Calculated properties

## amorphous HfO$_2$/monolayer WSe$_2$ stack, O vacancy (charge 0; 6.4 Å into the amorphous HfO2 from the interface; nearest its centre are Hf at 2.0 Å, Hf at 2.0 Å and Hf at 2.0 Å) in a stack
PBEsol on HSE06+D3(BJ) geometries results
remark: atoms' shifts narrowly missed their lab check; one small model of the interface
initial-state Hf 4f binding-energy shift caused by the defect (one atom 2.0 Å from the defect's centre, the lower in value of 2 sorts there): -0.17 eV
initial-state Hf 4f binding-energy shift caused by the defect (mean over 2 atoms 2.0 Å from the defect's centre, the higher in value of 2 sorts there): 0.01 eV
initial-state O 1s binding-energy shift caused by the defect (mean over 2 atoms 2.6 Å from the defect's centre, the lower in value of 2 sorts there): 0.09 eV
initial-state O 1s binding-energy shift caused by the defect (one atom 2.6 Å from the defect's centre, the higher in value of 2 sorts there): 0.18 eV
initial-state O 1s binding-energy shift caused by the defect (one atom 2.7 Å from the defect's centre): 0.08 eV
initial-state O 1s binding-energy shift caused by the defect (one atom 2.8 Å from the defect's centre, the lower in value of 2 sorts there): -0.01 eV

## m-phase HfO$_2$(001) contacted on both sides by Ti$_3$AlC(001), Cl on O's site (2.2 Å into the monoclinic HfO2(001) from the electrode's outer plane; nearest its centre are Cl at 0.0 Å, Ti at 2.4 Å and Hf at 2.4 Å) in a stack
PBEsol on r²SCAN geometries results
remark: atoms' shifts narrowly missed their lab check; one small model of the interface; the stack's own moments are left out
initial-state Hf 4f binding-energy shift caused by the defect (one atom 3.5 Å from the defect's centre): -0.06 eV
initial-state O 1s binding-energy shift caused by the defect (one atom 3.7 Å from the defect's centre): 0.06 eV
initial-state Ti 2p binding-energy shift caused by the defect (one atom 3.9 Å from the defect's centre): -0.13 eV
initial-state O 1s binding-energy shift caused by the defect (one atom 3.9 Å from the defect's centre): 0.06 eV